Calculated properties

Formula & Case & Theory & Remark & Result \\
\hline
SiI-elimination step cyclo[C(CH2CH3)(SiI)CHCHCHCH]* → (EtCp)* + SiI* on a Ni/Si-terminated NiSi(010) slab (cell axes ordered b < a < c) & - & harmonic transition-state theory on optB88-vdW//rev-vdW-DF2 & the same calculation in rev-vdW-DF2 missed its lab check on barriers & 200 °C forward rate constant, log10(k/s⁻¹) 2.8; 300 °C forward rate constant, log10(k/s⁻¹) 4.9; 400 °C forward rate constant, log10(k/s⁻¹) 6.3; log10 of the reverse rate coefficient in s⁻¹ per surface site at 300 °C, for unit coverages of the reacting species 1.6 \\
dissociation of adsorbed (CH3)2NNH2 into adsorbed CH3N(CH2)NH2 and H on Ir(111) with 1.9 preadsorbed Cp ligands per nm² & surface cell area 1.61 nm² & harmonic transition-state theory on optB88-vdW//rev-vdW-DF2 & the same calculation in rev-vdW-DF2 missed its lab check on clean surfaces' barriers; the layer has a lower arrangement that the search missed; may be too fast, as any rise to the separated fragments isn't counted & 200 °C forward rate constant, log10(k/s⁻¹) 4.6; 300 °C forward rate constant, log10(k/s⁻¹) 6.0; 400 °C forward rate constant, log10(k/s⁻¹) 7.0 \\
reaction MoH2(EtCp)2* → MoH2(EtCp)* + (EtCp)* on Mo(110) precovered with 1.7 (EtCp) per nm² & surface cell area 1.75 nm² & harmonic transition-state theory on RPBE//rev-vdW-DF2 & an adsorbate's ring lies on the surface, and has nearly left its metal; only an estimate, as no saddle converged; may be too fast, as any rise to the separated fragments isn't counted & 200 °C forward rate constant, log10(k/s⁻¹) 3.6; 300 °C forward rate constant, log10(k/s⁻¹) 5.2; 400 °C forward rate constant, log10(k/s⁻¹) 6.3 \\
reaction Ni(CH2CHCH2)2* → Ni(CH2CHCH2)* + CH2CHCH2* on Ni-terminated δ-Ni2Si(100) (axes b < a < c) precovered with 2.9 CH2CHCH2 per nm² & surface cell area 1.05 nm² & harmonic transition-state theory on rev-vdW-DF2 & this method missed its lab check on clean surfaces' barriers; the saddle has no imaginary mode on a rigid slab; may be too fast, as any rise to the separated fragments isn't counted & 200 °C forward rate constant, log10(k/s⁻¹) 4.1; 300 °C forward rate constant, log10(k/s⁻¹) 5.6; 400 °C forward rate constant, log10(k/s⁻¹) 6.7; base-10 logarithm of the reaction probability per incident gas molecule at 300 °C, if not blocked by the layer -5.3 \\
reaction O3* → O2* + O* on Ru(10-15) precovered with 1.2 DMPD per nm² & 1.69 nm² cell, dmpd: 2,4-dimethylpentadienyl & harmonic transition-state theory on RPBE//rev-vdW-DF2 & an adsorbed state may be short-lived; it may split as it lands; no saddle was found on the path & 200 °C forward rate constant, log10(k/s⁻¹) 13.0; 300 °C forward rate constant, log10(k/s⁻¹) 13.1; 400 °C forward rate constant, log10(k/s⁻¹) 13.1; log10 of the reverse rate coefficient in s⁻¹ per surface site at 300 °C, for unit coverages of the reacting species -15.1 \\
AlH2Cl* → AlH2* + Cl* step on the (101) face of Al/Cu-terminated θ-CuAl2 & - & harmonic transition-state theory on optB88-vdW//rev-vdW-DF2 & the same calculation in rev-vdW-DF2 missed its lab check on barriers & 200 °C forward rate constant, log10(k/s⁻¹) 10.9; 300 °C forward rate constant, log10(k/s⁻¹) 11.3; 400 °C forward rate constant, log10(k/s⁻¹) 11.5; log10 of the reverse rate coefficient in s⁻¹ per surface site at 300 °C, for unit coverages of the reacting species 11.6; log10 of the reactive sticking coefficient at 300 °C 0.0 \\
decomposition of adsorbed Ti(cyclo[CCHCHCHCH])Cl3 to adsorbed TiCl3 and adsorbed cyclo[CCHCHCHCH] on the Si/Ti termination of Ti5Si3(0001) & - & harmonic transition-state theory on optB88-vdW//rev-vdW-DF2 & the same calculation in rev-vdW-DF2 missed its lab check on barriers; a bond is so stretched that an adsorbate may be little more than its pieces; the program warned about an electronic state & 200 °C forward rate constant, log10(k/s⁻¹) 9.3; 300 °C forward rate constant, log10(k/s⁻¹) 10.0; 400 °C forward rate constant, log10(k/s⁻¹) 10.4 \\
reaction SiF* → F* + Si* on Si-terminated tetragonal WSi2(112) precovered with 12.1 O per nm² & surface cell area 1.24 nm² & harmonic transition-state theory on RPBE//rev-vdW-DF2 & the surface itself rearranges; the layer rearranges into a higher form than its reference, and a lower one may exist; an adsorbed state may be short-lived; may include a further rebuilding of the surface & 200 °C forward rate constant, log10(k/s⁻¹) 6.3; 300 °C forward rate constant, log10(k/s⁻¹) 7.4; 400 °C forward rate constant, log10(k/s⁻¹) 8.2 \\
reaction Zr(CH3O)* → Zr* + CH3O* on Si-terminated ZrSi2(021) (axes c < a < b) & - & harmonic transition-state theory on rev-vdW-DF2 & this method missed its lab check on barriers; a much lower path may exist & 200 °C forward rate constant, log10(k/s⁻¹) -6.4; 300 °C forward rate constant, log10(k/s⁻¹) -3.2; 400 °C forward rate constant, log10(k/s⁻¹) -1.0; log10 of the reverse rate coefficient in s⁻¹ per surface site at 300 °C, for unit coverages of the reacting species 1.8 \\
Al(CH3)2Cl(ads) → Al(CH3)Cl(ads) + CH3(ads) on Al3Ti(110) (Al termination, Al precoverage 17.1 nm⁻²) & surface cell area 1.4 nm² & harmonic transition-state theory on rev-vdW-DF2 & this method missed its lab check on clean surfaces' barriers; the barrier may be too high, as the path starts above the reactants' lowest state; may be too fast, as any rise to the separated fragments isn't counted & 200 °C forward rate constant, log10(k/s⁻¹) 8.6; 300 °C forward rate constant, log10(k/s⁻¹) 9.2; 400 °C forward rate constant, log10(k/s⁻¹) 9.6; log10 of the reactive sticking coefficient at 300 °C -0.3 \\
CF3C(O)CCOH(a) → CF3C(O)CCO(a) + H(a) on the Rh(100) facet & - & harmonic transition-state theory on optB88-vdW//rev-vdW-DF2 & the same calculation in rev-vdW-DF2 missed its lab check on barriers & 200 °C forward rate constant, log10(k/s⁻¹) 2.1; 300 °C forward rate constant, log10(k/s⁻¹) 4.1; 400 °C forward rate constant, log10(k/s⁻¹) 5.5; log10 of the reverse rate coefficient in s⁻¹ per surface site at 300 °C, for unit coverages of the reacting species 2.8; log10 of the reactive sticking coefficient at 300 °C 0.0 \\
the reaction Ru(dmbd)(CO)3* → Ru(CH3C(CH2)C(CH2)CH2)(CO)3* + H* on Al-terminated RuAl(100) precovered with 6.2 CH3 per nm² & 1.61 nm² cell, dmbd: 2,3-dimethylbutadiene & harmonic transition-state theory on r2SCAN+rVV10//rev-vdW-DF2 & the same calculation in rev-vdW-DF2 missed its lab check on clean surfaces' barriers; the barrier may be too high, as the path starts above the reactants' lowest state; may be too fast, as any rise to the separated fragments isn't counted & 200 °C forward rate constant, log10(k/s⁻¹) -9.4; 300 °C forward rate constant, log10(k/s⁻¹) -6.1; 400 °C forward rate constant, log10(k/s⁻¹) -3.7; base-10 logarithm of the reaction probability per incident gas molecule at 300 °C, if not blocked by the layer -17.4 \\